derived from the study of a defect (r2SCAN, against HSE06's band edges), and from the study of self-trapping (r2SCAN, with the carrier's self-interaction removed) gives orthorhombic CaTiO3 (Pnma) an energy cost of replacing a hole with a proton of -1.27 eV. derived from the study of a defect (r2SCAN, against HSE06's band edges), and from the study of self-trapping (r2SCAN, with the carrier's self-interaction removed) predicts that triclinic CaGe2O5 has an energy cost of replacing a hole with a proton of -1.17 eV. derived from the study of a defect (r2SCAN, against HSE06's band edges), and from the study of self-trapping (r2SCAN, with the carrier's self-interaction removed) predicts that pyrochlore Y2Ti2O7 (Fd-3m) has an energy cost of replacing a hole with a proton of -1.41 eV. derived from the study of a defect (r2SCAN+rVV10, against HSE06's band edges), and from the study of self-trapping (r2SCAN+rVV10, with the carrier's self-interaction removed) gives alpha-HfMo2O8 an energy cost of replacing a hole with a proton of -1.60 eV. derived from the study of a defect (r2SCAN, against HSE06's band edges), and from the study of self-trapping (r2SCAN, with the carrier's self-interaction removed) gives HfSiO4 (I41/amd) an energy cost of replacing a hole with a proton of -1.47 eV. derived from the study of a defect (r2SCAN, against HSE06's band edges), and from the study of self-trapping (r2SCAN, with the carrier's self-interaction removed) predicts that Sc2Mo3O12 (Ia-3d, No. 230) has an energy cost of replacing a hole with a proton of -1.91 eV.